DFT results

formula, space group, case, method, remark, result
"hydroxylated wurtzite ZnO(0001), with 5.6 bridging OH per nm²", -, "ordered monolayer of the silanetriol C10H7F17O3Si (O-H* + R-Si(OH)3 → O-Si(OH)2R* + H2O, R = 1H,1H,2H,2H-perfluorodecyl), coverage 2.77 molecules nm⁻², 1 per surface cell", optB88-vdW on rev-vdW-DF2 geometries, "not checked against measurements; the polar slab has an unscreened field; the silanes aren't cross-linked; protons moved, so the layer isn't quite the equation's product; includes a rearrangement of the surface", "reaction energy per molecule (from the uncoated surface and the gas, negative if favourable) -3.05 eV"
SiH₂I₂* → SiHI₂* + H* on Ru/Si-terminated CsCl-type RuSi(110) with 14.4 Si/nm² preadsorbed, -, surface cell area 0.97 nm², rev-vdW-DF2, this method missed its lab check on clean surfaces' barriers; the surface itself rearranges, activation barrier from the adsorbed reactant 0.53 eV; reverse activation barrier from the separately adsorbed products 1.12 eV; energy of the transition state relative to the gas-phase reactant -0.02 eV
bare Ir(111), -, "band of the antisymmetric C-H stretch of CH3 bonded to N (2 modes per cell) at the reacting site before the step SiMe3* → SiMe2* + Me* (earlier: SiMe3(NMe2) dissociates at its bond to NMe2), 1.0 nm² cell", rev-vdW-DF2, such values missed their lab check in r2SCAN+rVV10, harmonic wavenumber (intensity-weighted mean) 2979 cm-1
Ta3N5, Cmcm, "K on Ta's site, on the 8f site with 6 N neighbours at a mean 2.09 Å, with the pure elements as reservoirs", rev-vdW-DF2 with HSE06 band edges, not converged with the cell's size; not checked against measurements, formation energy with Fermi level in mid gap 6.79 eV; most stable charge with Fermi level in mid gap 2 e